Computed values

| formula | system | method | remark | result |
|---|---|---|---|---|
| amorphous-phase InGaZnO$_{4}$ | Zn atom (bonded to 4 O; 3.05 Å from the defect) at an O vacancy holding one H (charge -1; as H on metal; the missing O was bonded to 2 In and 1 Zn; nearest metals In at 2.0 Å, In at 2.1 Å, Zn at 2.4 Å, Ga at 2.8 Å and Ga at 2.9 Å) | r2SCAN | such values missed their lab check; a learned potential made the glass; metals trap two of the electrons, and in HSE06 such forms are almost never as stable as charge +1 | zinc-67 quadrupolar coupling C_Q 20.2 MHz; asymmetry parameter η of the electric field gradient tensor 0.42 |
| amorphous phase of In-Ga-Zn-O with 4:2:3 cation stoichiometry | Zn atom (bonded to 4 O; 2.44 Å from the defect) at interstitial H (charge +1; as a hydroxyl; nearest metals Zn at 2.3 Å, Zn at 2.4 Å, Zn at 2.4 Å, In at 2.5 Å and Ga at 3.0 Å) | HSE06 on r2SCAN geometries | such values missed their lab check; a learned potential made the glass | zinc-67 quadrupolar coupling C_Q -17.7 MHz |
| amorphous In-Ga-Zn oxide (In:Ga:Zn = 5:1:6) | Zn atom (bonded to 4 O; 3.00 Å from the defect) at an O vacancy (charge 0; the missing O was bonded to 1 In and 3 Zn; nearest metals In at 1.5 Å, Zn at 1.8 Å, Zn at 1.9 Å, Zn at 2.6 Å and Zn at 3.0 Å) | LAK on r2SCAN geometries | such values missed their lab check; a learned potential made the glass | zinc-67 quadrupolar coupling C_Q 14.1 MHz |
| amorphous phase of In-Ga-Zn-O with 3:1:1 cation stoichiometry | Zn atom (bonded to 4 O; 3.46 Å from the defect) at an O vacancy holding two H (charge 0; as two H on metals; the missing O was bonded to 1 In and 3 Zn; nearest metals Zn at 1.9 Å, Zn at 2.1 Å, In at 2.1 Å, Zn at 2.8 Å and Zn at 3.3 Å) | r2SCAN | such values missed their lab check; a learned potential made the glass | zinc-67 quadrupolar coupling C_Q 45.9 MHz; asymmetry parameter η of the electric field gradient tensor 0.22 |
| a-InZnO (In:Zn = 1:1) | Zn atom (bonded to 4 O; 2.07 Å from the defect) at an O vacancy (charge +2; the missing O was bonded to 3 In and 1 Zn; nearest metals Zn at 2.1 Å, In at 2.4 Å, In at 2.6 Å, In at 2.7 Å and Zn at 2.8 Å) | LAK on r2SCAN geometries | such values missed their lab check; a learned potential made the glass | zinc-67 quadrupolar coupling C_Q 19.8 MHz |
| a-GaZnO (Ga:Zn = 1:5) | Zn atom (bonded to 4 O at 1.91 to 2.07 Å), non-defective cell, melt-quench realization 2 | r2SCAN | such values missed their lab check; a learned potential made the glass | zinc-67 quadrupolar coupling C_Q -21.3 MHz; asymmetry parameter η of the electric field gradient tensor 0.35 |
| amorphous phase of In-Ga-Zn-O with 1:1:2 cation stoichiometry | Zn atom (neighbours O at 1.83, 1.91 and 2.20 Å; H at 1.65 Å; nearest metal Ga at 2.74 Å; 1.65 Å from the defect) at an O vacancy holding one H (charge +1; as H on metal; the missing O was bonded to 1 In and 3 Zn; nearest metals Zn at 1.8 Å, In at 2.1 Å, Zn at 2.3 Å, Zn at 2.5 Å and Zn at 3.6 Å) | HSE06 on r2SCAN geometries | such values missed their lab check; a learned potential made the glass | zinc-67 quadrupolar coupling C_Q 34.2 MHz; asymmetry parameter η of the electric field gradient tensor 0.80 |
| amorphous phase of In-Ga-Zn-O with 3:1:2 cation stoichiometry | Zn atom (bonded to 4 O; 3.76 Å from the defect) at an O vacancy (charge +2; the missing O was bonded to 1 In, 1 Ga and 2 Zn; nearest metals Zn at 2.0 Å, Zn at 2.3 Å, In at 2.6 Å, Ga at 2.6 Å and In at 3.3 Å) | r2SCAN | such values missed their lab check; a learned potential made the glass | zinc-67 quadrupolar coupling C_Q -28.6 MHz; asymmetry parameter η of the electric field gradient tensor 0.82 |